amorphous SiO2 with 4.1 OH per nm², etch step (*O)3SiF + Cl2(g) → (*O)2SiClF + *OCl (Cl2 breaking the Si-O back bond), at the Si that starts bonded to F at 1.59, O at 1.60, O at 1.63 and O at 1.63 Å, whose 1.63 Å bond breaks, 1.45 nm² cell by r2SCAN+rVV10 (remark: its electronic state is in doubt; one patch of a glass that a learned potential made; one site of one small amorphous model; the reference surface relaxed to a lower form; the surface is metastable, as it has a lower form; charges from the smooth valence density) -> total Bader charge of the atoms that came from the gas (at the transition state) -0.43 e
a Si dangling bond (backed by three O) near the interface of SiO2 on Si0.75Ge0.25(110) strained to Si, 4.3 Å into the amorphous SiO2 from interface 2, total charge 0, reaction: Si-Cl + H2O → Si-OH + HCl by DFT-HSE06 (remark: one path at one site in one model; an end point may not be fully relaxed; not checked against measurements) -> reverse barrier 0.49 eV
Ta2N in P-31m, Ar trapped at a vacancy of Ta, Ar next to 4 N and 5 Ta, including the vacancy's formation, Ar taken from Ar gas, removed Ta referred to the pure element by DFT-r2SCAN (remark: not checked against measurements) -> solution energy (without zero-point energy) 7.90 eV, solution energy (with zero-point energy) 7.95 eV
Nb in Im-3m, Mn on Nb's site at the 1/2⟨111⟩ 71° mixed dislocation, Burgers vector 1/2⟨111⟩, line along ⟨111⟩, glide plane (110), one defect per 8.5 Å of line by r2SCAN on PBEsol geometries (remark: this method missed its lab check in other metals) -> binding energy to the dislocation (positive if they attract) 0.53 eV
bilayer of H-MoSTe (Te-Mo-S from the bottom) on H-MoSTe (S-Mo-Te from the bottom) in AbA AbA stacking, site letters run upward through the stack, cations lowercase and anions uppercase by HSE06-D3(BJ) on r2SCAN+rVV10 geometries (remark: not checked against measurements; sensitive to the layer spacing, which this method didn't relax) -> energy relative to AbA BcB stacking 137.11 meV per unit cell
reaction 1/2 [Al(N(CH3)2)3]2(g) + 1/2 [Cu(Me-amd)]2(g) → Cu(s) + Al(N(CH3)2)2(Me-amd)(g) + CH3NCH2(g) + 1/2 H2(g), Me-amd: N,N'-dimethylacetamidinate by r2SCAN+rVV10//rev-vdW-DF2 (remark: this method missed its lab check, putting depositions too far uphill) -> electronic reaction energy 0.57 eV, reaction free energy with each gas at 1 bar (200 °C) -0.98 eV, reaction free energy with each gas at 1 bar (300 °C) -1.26 eV, reaction free energy with each gas at 1 bar (400 °C) -1.54 eV
amorphous Al2O3 film on amorphous InGaZnO4, Al atom (bonded to 4 O at 1.73 to 1.79 Å; 2.3 Å from the defect's centre; 3.4 Å into the amorphous Al2O3 from the interface) at an O vacancy with added H (charge +3; 3.4 Å into the amorphous Al2O3 from the interface) in a stack by PBEsol ΔSCF on HSE06 geometries (remark: atoms' shifts narrowly missed their lab check; one small model of the interface; includes a wider rearrangement of the stack; atoms move off their sites; the passivant doesn't stay bonded at the defect; the frozen core made Al's shifts 12% off in test molecules) -> core-level Al 2p binding-energy shift (relative to the same atom without the defect) 0.68 eV, initial-state part of the Al 2p shift (relative to the same atom without the defect) 0.67 eV, final-state (screening) part of the Al 2p shift (relative to the same atom without the defect) 0.01 eV
Al8SbAs7 in F-43m, Mn on Al's site, an ordered alloy, on the 16e site with 3 As + 1 Sb neighbours at a mean 2.49 Å by DD-RSH-CAM (remark: a further charge may be stable; this method missed its lab check) -> highest stable charge 0.00 e, lowest stable charge -1 e
amorphous In-Ga-Zn oxide (In:Ga:Zn = 3:1:2), O atom (bonded to 2 In and 2 Zn; 2.97 Å from the defect) at an O vacancy holding one H (charge -1; as H on metal; the missing O was bonded to 3 In and 1 Ga; nearest metals In at 2.0 Å, Ga at 2.1 Å, In at 2.2 Å, In at 2.2 Å and Zn at 3.3 Å) by LAK on r2SCAN geometries (remark: such values missed their lab check; a learned potential made the glass; it may ionize in a larger cell; metals trap two of the electrons, and in HSE06 such forms are almost never as stable as charge +1) -> quadrupole coupling C_Q of ¹⁷O 2.23 MHz
MgO (magnesium oxide), complex of a lithium-on-magnesium substitution and a sodium-on-magnesium substitution (LiMg–NaMg), charge -1, spin 1/2, about Cs symmetry, nucleus: O with 4 Mg at 2.03 to 2.16 Å and 1 Na at 2.26 Å, with the most spin by PBEsol on HSE06 geometries (remark: HSE06, which gave the structure, may spread the hole too far) -> isotropic ¹⁷O hyperfine coupling a -14.0 MHz, axial ¹⁷O hyperfine coupling b (A∥ = a + 2b) -60.1 MHz, quadrupole coupling eQVzz/h of ¹⁷O -7.33 MHz, net spin on the atom (in its Voronoi cell) 0.405 electrons
Ge(110), with one H on each top Ge atom, after replacing 0.7 H per nm² by Cl, 1.36 nm² cell by rev-vdW-DF2//r2SCAN+rVV10 (remark: r2SCAN+rVV10 missed its lab check on level shifts) -> shift of the vacuum level from the unmodified surface (against the potential deep in the slab) 0.24 eV
amorphous oxide with a metal composition of In:Ga:Zn = 2:3:1, O atom (neighbours Ga at 1.86 Å (which has 4 O), In at 2.13 Å (5 O), In at 2.14 Å (6 O); 3.25 Å from the defect) at an O vacancy (charge +2; the missing O was bonded to 2 In and 1 Ga; nearest metals In at 2.1 Å, In at 2.4 Å, Ga at 2.8 Å, Ga at 3.1 Å and Zn at 3.3 Å) by DFT-r2SCAN (remark: such values missed their lab check; a learned potential made the glass; includes a lasting rearrangement of the glass) -> quadrupole coupling C_Q of ¹⁷O 5.19 MHz, field-gradient asymmetry η 0.76